With r2SCAN meta-GGA, we obtain for trigonal Mo₃Al₄O₃N₆ [#150] a bulk modulus K of 270 GPa.
Calculations on InAl3O3N2 [P63mc] with r2SCAN meta-GGA yield a bulk modulus K of 203 GPa.
Calculations on tetragonal CdPd₂Ti₆ [#139] with r2SCAN meta-GGA yield a bulk modulus K of 132 GPa.
Calculations on cubic Zn₂PdRh [#225] with r2SCAN meta-GGA yield a bulk modulus K of 181 GPa.
With r2SCAN meta-GGA, we obtain for YIrGe [Pnma] a bulk modulus K of 144 GPa.
Calculations on pyrophyllite dehydroxylate (Al₂Si₄O₁₁) with r2SCAN+rVV10 yield a bulk modulus K of 57 GPa.
Calculations on monoclinic LaCBr [#12] with r2SCAN+rVV10 yield a bulk modulus K of 29 GPa.
With r2SCAN meta-GGA, we obtain for orthorhombic Gd₂B₄C [#71] a bulk modulus K of 159 GPa.
With r2SCAN meta-GGA, we obtain for orthorhombic AuNiLa₂ [#38] a bulk modulus K of 63 GPa.
With r2SCAN meta-GGA, we obtain for cubic AlYF₆ [#225] a bulk modulus K of 100 GPa.
Calculations on elpasolite ScKCs₂Cl₆ with r2SCAN meta-GGA yield a bulk modulus K of 20 GPa.
With r2SCAN meta-GGA, we obtain for hexagonal VAlN₂ [#194] a bulk modulus K of 311 GPa.